At the PBEsol level, Sc2SSeH2 (space group P-3m1) shows an elastic Debye temperature of 622.4 K.
According to PET-OMAD-S (machine-learned potential), MgB2C2 (space group I4/mcm, tetragonal) has a volume of 9 Å³/atom.
At the MS-PBEl level, In3AlP2Sb2 (space group P3m1) shows an energy of formation of -0.2 eV/atom.
According to r²SCAN+D4, Rb2TeO2F4 (space group C2/m, monoclinic) has a theoretical band gap of 3.9 eV.
According to r2SCAN, Cs4Ag2PAs (space group P-6m2, hexagonal) (on the lattice of Cs4Na2PAs) has a mean distance to the nearest neighbour of 3.379 Å and a mean distance from the Ag site to its 3 nearest neighbours of 3.094 Å.
At the PET-OMAD-S (machine-learned potential) level, HfSiC2 (space group Pmc21, orthorhombic) shows an energy of formation of -0.2 eV/atom.
At the PBEsol level, Ti2NiH2 (space group I4/mmm) shows a lowest optical phonon at the zone centre (negative if imaginary) of 184.5 cm⁻¹.
According to r2SCAN, Mg2CdHg4S7 (space group R3m) (+0.5% biaxial strain in the (0001) plane) has a lowest optical phonon at the zone centre (negative if imaginary) of 16.98 cm⁻¹.
According to PBEsol, ScZn2 (space group P6/mmm) (-1% biaxial strain in the (0001) plane) has a volume of 16 Å³/atom.
According to MACE-MPA-0 (machine-learned potential), Sr3GeO (space group Imma, orthorhombic) has a bulk modulus of 48 GPa.
According to r²SCAN+D3(BJ), chalcopyrite CuAlS2 (+3% uniaxial strain along [001], other dimensions held) has a theoretical band gap of 2.2 eV. Experiment gives unstrained CuAlS2 (chalcopyrite, I-42d) a band gap of 3.5 eV (298 K).
At the PBEsol level, La3ZnIn2 (space group P4/mmm, tetragonal) shows a lowest optical phonon at the zone centre (negative if imaginary) of 61.23 cm⁻¹.